Task: estimate the HSE06 result for the point defect Ge_{As} in triclinic Sr₂SbSnAs (P-1) (substituted fraction x = 1/6) (remark: doubtful: it includes the strain energy of another functional's geometry).
Answer: substitution energy E_sub 2.11 eV

Task: estimate the HSE06 result for Se substituting for O (3-fold site) in MgNi4O8 (R-3m) (1 in 16) (remark: not the ground state; doubtful: it includes the strain energy of another functional's geometry).
Answer: substitution energy E_sub 1.19 eV

Task: estimate the WC result for the point defect Zn_{Li} in rhombohedral LiMgH₃ (R-3) (substituted fraction x = 1/8) (remark: doubtful: it includes the strain energy of another functional's geometry).
Answer: substitution energy E_sub 2.80 eV

Task: estimate the LDA result for the point defect Zn_{Ga} (3-fold site) in orthorhombic BaMg₂Ga₆ (Immm) (substituted fraction x = 1/24) (remark: doubtful: it includes the strain energy of another functional's geometry).
Answer: substitution energy E_sub 0.34 eV

Task: estimate the HSE06 result for the point defect Sn_{Ga} (site 2 of 2) in triclinic ZnGa₄Al₅ (P-1) (substituted fraction x = 1/20).
Answer: substitution energy E_sub 0.62 eV

Task: estimate the PET-OMat-S (machine-learned potential) result for In substituting for Al in Nb2WAlC2 (P63mc) (1 in 8).
Answer: substitution energy E_sub 0.74 eV

Task: estimate the r2SCAN result for the point defect Zn_{Ga} in orthorhombic La₄GaSn₃ (Pmm2) (substituted fraction x = 1/4).
Answer: substitution energy E_sub 0.79 eV

Task: estimate the MACE-MPA-0 (machine-learned potential) result for In substituting for Zn (14-fold site) in Ir4Zn3Si (I4/mmm) (1 in 12).
Answer: substitution energy E_sub 0.60 eV

Q: What does MACE-MPA-0 (machine-learned potential) give for the point defect Sn_{P} (site 5 of 7) in monoclinic Ag₃P₁₁ (Cm) (substituted fraction x = 1/22)?
A: The substitution energy E_sub is 0.28 eV.

Q: What does PBEsol give for the point defect Sc_{La} in orthorhombic CaLaFe₂O₆ (Pmn2₁) (substituted fraction x = 1/4) (remark: doubtful)?
A: The substitution energy E_sub is 1.32 eV.

Q: What does HSE06 give for the point defect Ir_{Co} (site 1 of 3) in monoclinic RuCo₅Al₆ (C2/m) (substituted fraction x = 1/15)?
A: The substitution energy E_sub is -1.43 eV.

Q: What does vdW-DF-C09 give for the point defect Ag_{Pt} (site 2 of 3) in orthorhombic TaRh₆Pt₅ (Cmmm) (substituted fraction x = 1/15) (remark: doubtful: it includes the strain energy of another functional's geometry)?
A: The substitution energy E_sub is 1.32 eV.

Q: What does PBEsol give for Sb substituting for As (site 1 of 3) in CuGe3As4 (Pmn21) (1 in 16)?
A: The substitution energy E_sub is 0.35 eV.

Q: What does HSE06 give for the point defect Sr_{Cs} in tetragonal Cs₂PdH₂ (I4/mmm) (substituted fraction x = 1/10)?
A: The substitution energy E_sub is -0.14 eV.

Task: estimate the PBEsol result for the point defect In_{Ga} (4-fold site) in orthorhombic Sr₂Zn₄Ga₃Ge (C222) (substituted fraction x = 1/9).
Answer: substitution energy E_sub 0.23 eV

Q: What does r2SCAN+D3(BJ)-ATM give for the point defect Ga_{Sn} in monoclinic Mg₂SnZnO₄ (Pm) (substituted fraction x = 1/4)?
A: The substitution energy E_sub is -0.07 eV.

Q: What does r2SCAN give for the point defect Te_{Br} in tetragonal Cs₂TaBrI₅ (I4mm) (substituted fraction x = 1/4)?
A: The substitution energy E_sub is 0.98 eV.

Task: estimate the PBEsol result for the point defect La_{Y} in tetragonal YScCu₂O₂Se₂ (P4mm) (substituted fraction x = 1/4).
Answer: substitution energy E_sub 0.17 eV

Task: estimate the HSE06 result for Ge substituting for Si in In2Si2O7 (Fd-3m) (1 in 8).
Answer: substitution energy E_sub 3.10 eV

Task: estimate the BEEF-vdW result for the point defect Mg_{Ti} (6-fold site) in hexagonal Ti₃AlC₂ (titanium aluminium carbide 312) (P6₃/mmc) (substituted fraction x = 1/24) (remark: doubtful: it includes the strain energy of another functional's geometry).
Answer: substitution energy E_sub 3.45 eV

Q: What does HSE06 give for Ta substituting for Nb in Nb3Ru (Pm-3n) (1 in 24)?
A: The substitution energy E_sub is -0.11 eV.

Q: What does r2SCAN give for the point defect P_{As} in tetragonal In₂AsSb (I-42d) (substituted fraction x = 1/8)?
A: The substitution energy E_sub is 0.10 eV.

Q: What does r2SCAN give for substitutional vanadium on the Mo site in tetragonal CaMoO₄ (calcium molybdenum oxide) (I4₁/amd) (substituted fraction x = 1/6)?
A: The substitution energy E_sub is 1.13 eV.

Task: estimate the rev-vdW-DF2 result for Pb substituting for Sn in Sr2Rh3Sn (R-3m) (1 in 4) (remark: doubtful: it includes the strain energy of another functional's geometry).
Answer: substitution energy E_sub 0.88 eV